First-principles data

crystal	symmetry	case	theory	remark	result
a-In–Ga–Zn–O with cation ratio In:Ga:Zn = 2:1:2	-	Ga atom (bonded to 4 O; to 5 O without the defect; 2.10 Å from the defect) at an O vacancy (charge 0; the missing O was bonded to 2 In and 2 Ga; nearest metals In at 1.9 Å, Ga at 2.1 Å, Ga at 2.2 Å, In at 2.4 Å and Zn at 2.9 Å)	DFT (r2SCAN)	not checked against measurements; a learned potential made the glass; it may ionize in a larger cell; with the core hole its sign may differ	initial-state Ga 1s binding-energy shift (relative to its element's mean in the defect-free film) 0.76 eV; initial-state Ga 1s binding-energy shift (relative to the same atom without the defect) 0.36 eV
reaction HCOOH* → CHOH* + O* on Ru(0001) precovered with 1.3 hfac per nm²	-	1.59 nm² cell, hfac: hexafluoroacetylacetonate	RPBE//rev-vdW-DF2	-	reverse activation barrier from the separately adsorbed products 1.27 eV
hexagonal-phase La$_2$O$_3$(0001), bare	-	band of the antisymmetric deformation of CH3 bonded to N (mixed with the umbrella of CH3 bonded to N; 4 modes per cell) at the reacting site after the step SiMe3(NMe2) → SiMe3* + NMe2*, 1.2 nm² cell	DFT-PBEsol	not checked against measurements; the product may have lower forms; rough, from few k-points	infrared intensity (per cell, summed over both in-plane directions) 15 km/mol
amorphous oxide of Ga and Zn in the atomic ratio 1:5	-	Zn atom (bonded to 5 O; 3.40 Å from the defect) at interstitial H (charge -1; as a hydroxyl; nearest metals Zn at 2.5 Å, Zn at 2.6 Å, Zn at 2.7 Å, Zn at 2.8 Å and Zn at 2.9 Å)	HSE06 on r²SCAN geometries	such values missed their lab check; a learned potential made the glass; metals trap two of the electrons, and in HSE06 such forms are almost never as stable as charge +1; includes a lasting rearrangement of the glass; the sign means little, as η is near 1	quadrupole coupling C_Q of ⁶⁷Zn -20.1 MHz
a single Nb adatom at a B step (with a triangular microfacet) of Pt(111)	-	-	transition-state theory on r²SCAN+rVV10 with PBEsol's prefactor	this method missed its lab check on barriers; the adatom is metastable, as it's lower once it enters or rearranges the surface; the slab's magnetism may be an artefact	rate per path of descending the step by a hop (25 °C) 0.00087 s⁻¹; rate per path of descending the step by a hop (100 °C) 1.2 s⁻¹; rate per path of descending the step by a hop (250 °C) 4500 s⁻¹; rate per path of descending the step by a hop (400 °C) 430000 s⁻¹
amorphous Si2N2O with 1.7 NH2, 3.4 OH and 3.4 NH per nm²	-	etch step (*N)(*O)2Si(NH2) + HF(g) + HF(g) → (*O)2SiF(NH2) + *NH + HF(g) (HF breaking the Si-N back bond, with a second HF as the proton's relay), at the Si that starts bonded to O at 1.63, O at 1.64, N at 1.71 and N at 1.72 Å, whose 1.72 Å bond breaks, 1.18 nm² cell	HSE06-D3(BJ)//r²SCAN+rVV10	its edge-sharing tetrahedra may be unusually reactive; one patch of a glass that a learned potential made; one site of one small amorphous model; the surface is metastable, as it has a lower form	theoretical gap of the thin slab with its surface states (after the step, with any gaseous product gone) 5.08 eV; highest occupied level of the slab (after the step, with any gaseous product gone, relative to vacuum) -6.11 eV; lowest unoccupied level of the slab (after the step, with any gaseous product gone, relative to vacuum) -1.03 eV
substitutional Bi on the Ti site in amorphous Ti$_{35}$Al$_{15}$N$_{50}$	-	mean over sites	PBEsol on r²SCAN geometries	not checked against measurements; a learned potential made the glass	substitution energy (against bulk Bi and bulk Ti) 4.96 eV
hydroxylated monoclinic ZrO2(001), with 7.5 bridging OH per nm²	-	etch step *Zr + *OH + HF(g) + H2O(g) → *Zr-F + H2O(g) + H2O(g) (HF turning OH into H2O, with H2O as the proton's relay), 1.07 nm² cell	transition-state theory on rev-vdW-DF2//r²SCAN+rVV10	not checked against measurements; the barrier may be largely the molecule's release from another site; the products lie above the transition state	log10 of the rate constant of crossing the barrier in s⁻¹ (from the adsorbed state, 25 °C) 5.7; log10 of the rate constant of crossing the barrier in s⁻¹ (from the adsorbed state, 250 °C) 8.9; log10 of the rate constant of crossing the barrier in s⁻¹ (from the adsorbed state, 600 °C) 10.6
bulk BaF2	Fm-3m	etch reaction BaF2(s) + CO(g) → BaF2(CO)(g)	HSE06-D3(BJ)//r²SCAN+rVV10	only r2SCAN+rVV10 has a lab check's verdict	overall reaction energy per atom removed 3.80 eV
InAs	F$\bar{4}$3m	under a constant hydrostatic tension of 2 GPa, in tension along [111], other stresses relaxed, stress and strain counted from the hydrostatic state	DFT-PBEsol	not checked against measurements	ideal tensile strength (first peak of the true stress) 7.89 GPa; engineering tensile strain at the peak stress 15 %
germanium interstitial in amorphous Ta$_4$N$_5$	-	relaxed from the largest voids, mean over sites	PBEsol on r²SCAN geometries	the same calculation in r2SCAN missed its lab check; a learned potential made the glass; other atoms move most in some hops; an estimate, as the glass settled further at some sites; some hops end in hardly any well; single hops understate the barrier to diffusion	solution energy at the easiest hop's saddle (against bulk Ge) 2.78 eV
unsupported 6-cation-layer slab model of the rutile (P42/mnm) TiO$_2$ (110) surface	-	2×1 cell, bare, doped with 1 La for Ti and 1 F for O per 38 Å² cell, dopants in the second cation layer	one-shot HSE06 on r²SCAN+rVV10 orbitals and geometries	the same calculation in r2SCAN+rVV10 missed its lab check	segregation energy from the film's middle (negative if favorable) -0.329 eV per La
bare Mo(110) slab	-	N atom (in C8H24N4Ta; bonded to 2 C and Ta; one of 2 alike) of reacted Ta(NMe2)5 (split into C8H24N4Ta (on Mo) and C2H6N (on Mo)), coverage 0.89 per nm²	r²SCAN ΔSCF on r²SCAN+rVV10 geometries	not checked against measurements; other products may be lower; the hole is probably overscreened in this small cell; a charge-transfer final state, so the main line may lie higher	core-level N 1s binding-energy shift (relative to N bonded to 2 C and Ta in gaseous Ta(NMe2)5, a mean over 5 such atoms, after adding the adsorbate-free surface's work function) -0.21 eV; final-state (screening) part of the N 1s shift (relative to N bonded to 2 C and Ta in gaseous Ta(NMe2)5, a mean over 5 such atoms, after adding the adsorbate-free surface's work function) -1.72 eV
amorphous oxide of In and Ga in the atomic ratio 1:5	-	O atom (bonded to 2 In and 2 Ga at 1.87 to 2.43 Å), defect-free, quenched sample 7	DFT (r2SCAN)	such values missed their lab check; a learned potential made the glass	quadrupole coupling C_Q of ¹⁷O 2.28 MHz; field-gradient asymmetry η 0.67
hydroxylated (1$\bar{1}$02) surface of α-Al$_2$O$_3$ at OH coverages of 4.1 nm⁻² (terminal) and 4.1 nm⁻² (bridging)	-	loss peak (mostly the O-H stretch of OH bonded to Al) in the infrared difference spectrum (after less before, reacting groups only, field normal to the surface, 20 cm-1 line width) of the step O-H* + HfCl4 → O-HfCl3* + HCl, 1.2 nm² cell	r²SCAN+rVV10	such values missed their lab check in r2SCAN+rVV10; the product may have lower forms	harmonic wavenumber 3855 cm-1
SiO$_2$(101) (α-cristobalite, 4.9 single silanols/nm²)	-	band of the antisymmetric C-H stretch of CH3 bonded to N (the lower in wavenumber of 2 such; 7 modes per cell) at the reacting site after the step O-H* + Mo(NMe2)4 → O-Mo(NMe2)3* + HNMe2, 1.6 nm² cell	r²SCAN+rVV10	such values missed their lab check in r2SCAN+rVV10; the product may have lower forms	harmonic wavenumber of the band's lowest mode 3000 cm-1; harmonic wavenumber of the band's highest mode 3048 cm-1